First-principles data

gas-phase conversion of Hf(NH₂)₂Cl₂ to Hf(NH₂)₃Cl via protonolysis by NH₃ with release of HCl / ωB97M-V//ωB97X-D3(BJ) (remark: this method missed its lab check on transition metals' reaction enthalpies) / reaction enthalpy at 298 K 91.2 kJ/mol / Gibbs energy of reaction at 100 °C and 1 bar 93.9 kJ/mol / Gibbs energy of reaction at 200 °C and 1 bar 93.9 kJ/mol / Gibbs energy of reaction at 300 °C and 1 bar 93.6 kJ/mol / Gibbs energy of reaction at 400 °C and 1 bar 93.0 kJ/mol
surface reaction Si₂H₆(ads) → 2 SiH₃(ads) on Mo(110) with (CH₃)₃CN preadsorbed at a coverage of 1.7 nm⁻², 1.75 nm² cell / harmonic transition-state theory on rev-vdW-DF2 (remark: this method missed its lab check on clean surfaces' barriers; the path may rise further; only an estimate, as no saddle converged; further bonds break past the saddle) / log10 of the reaction probability per collision from the gas (300 °C, if the layer doesn't block it) -6.1
co-substituted antipolar Pbca-Hf₀.₅Zr₀.₅O₂ with Sc at a cation fraction of 6.25% and Cl at an anion fraction of 3.12%, stress-free, one quasi-random Hf15Zr15Sc2O62Cl2 cell / r2SCAN meta-GGA (remark: not checked against measurements) / energy relative to the polar Pca21 phase -14.1 meV per formula unit
N on Si's site with added H near the interface of pseudomorphic Si0.75Ge0.25 on Si(001), 3.1 Å into the Si0.75Ge0.25 from interface 1 / HISS (remark: one site in one model; not checked against measurements) / binding energy (positive if bound) relative to a free H atom (charge 0 before and after) 3.03 eV / binding energy (positive if bound) relative to a free H atom (Fermi level at the VBM of Si0.75Ge0.25) 2.91 eV / binding energy (positive if bound) relative to a free H atom (Fermi level at mid-gap of Si0.75Ge0.25) 3.03 eV / binding energy (positive if bound) relative to a free H atom (Fermi level at the CBM of Si0.75Ge0.25) 2.75 eV
uncovered (0001) surface of the hexagonal phase of La₂O₃, ordered monolayer of the carboxylic acid C9H18O2 (R-COOH → RCOO* + H*, R = octyl, H* on a surface anion), 3.74 molecules per nm², 2 per cell / rev-vdW-DF2 (remark: not checked against measurements; includes a rearrangement of the surface) / reaction energy per molecule (from the uncoated surface and the gas, negative if favourable) -2.49 eV / reaction energy per area (from the uncoated surface and the gas, negative if favourable) -9.3 eV/nm²
reaction Al(CH₃CH(CH₂)CH₃)3* → Al(CH₃CH(CH₂)CH₃)2* + CH₃CH(CH₂)CH₃* on Al/Ni-terminated NiAl(110) precovered with 6.1 Cl per nm², 1.64 nm² cell / rev-vdW-DF2 (remark: this method missed its lab check on clean surfaces' barriers; the saddle has no imaginary mode on a rigid slab; the layer rearranges into a higher form than its reference, and a lower one may exist; the search may have missed a lower arrangement of the layer; the saddle is mainly another motion than the bond's breaking; it binds differently on the clean surface) / energy of the transition state less that on the clean surface, both relative to the gas 0.48 eV
a-InGaO (In:Ga = 2:1), Ga atom (with a share of the trapped electrons; neighbours O at 1.85, 1.85 and 1.88 Å; nearest metal In at 2.64 Å; 2.77 Å from the defect) at interstitial H (charge -1; as a hydroxyl; nearest metals In at 2.5 Å, In at 2.7 Å, In at 2.7 Å, In at 2.7 Å and In at 2.8 Å) / r2SCAN meta-GGA (remark: such values missed their lab check; a learned potential made the glass; metals trap two of the electrons, and in HSE06 such forms are almost never as stable as charge +1; includes a lasting rearrangement of the glass) / quadrupole coupling C_Q of ⁷¹Ga 8.3 MHz / field-gradient asymmetry η 0.56
a Ga vacancy near the interface of pseudomorphic Al0.5Ga0.5N on GaN(0001), 1.6 Å into the GaN from interface 2, the N face, (000-1), of GaN against Al0.5Ga0.5N, at a site bonded to 4 N / TASK (remark: one site in one model; the defect moves or rebonds away from this site; not converged with the cell's size; the same calculation in HSE06 missed its lab check) / effective correlation energy U (charge +3) 1.01 eV
α-cristobalite SiO₂(101) slab with single (Q3) silanols at a coverage of 4.9 nm⁻², O atom (in C12H21O5Ti; bonded to O and C; one of 2 alike) of the adsorbed product of the step O-Ti(C5Me5)(OMe)2* + O3 → O-Ti(OMe)2(C5Me5O3)* (earlier: Ti(C5Me5)(OMe)3 binds at O-H and loses OMe as MeOH), coverage 0.61 per nm² / r2SCAN ΔSCF on r2SCAN+rVV10 geometries (remark: its lab check passed, but had no case like this; the product may have lower forms) / initial-state part of the O 1s shift (relative to the substrate's own line) 1.58 eV
overall MoSi₂(s) deposition reaction from Mo(C₆H₆)₂(g), Si₂Cl₆(g) and 3 H₂(g), releasing 2 C₆H₆(g) and 6 HCl(g) / r2SCAN+rVV10//rev-vdW-DF2 (remark: this method missed its lab check, putting depositions too far uphill) / electronic reaction energy 1.62 eV / reaction free energy with each gas at 1 bar (200 °C) -0.55 eV / reaction free energy with each gas at 1 bar (300 °C) -1.00 eV / reaction free energy with each gas at 1 bar (400 °C) -1.44 eV
monoclinic HfO₂, Zr–C complex (Zr(Hf)–C(O)), charge +3, spin 1/2, on the O site with 3 Hf at a mean 2.08 Å, about C1 symmetry, nucleus: Hf with 7 O at 2.07 to 2.20 Å, 2.91 Å from the atom with the most spin / PBEsol on HSE06 geometries / net spin on the atom (in its Voronoi cell) 0.011 electrons
Mo₂C (space group Pbcn, No. 60), interstitial Sb diffusion, axes a < c < b / optB86b-vdW on r2SCAN geometries (remark: not checked against measurements) / migration barrier (along [001]) 0.88 eV / migration barrier (in all three dimensions) 2.24 eV / solution energy at the highest saddle (against bulk Sb) 8.12 eV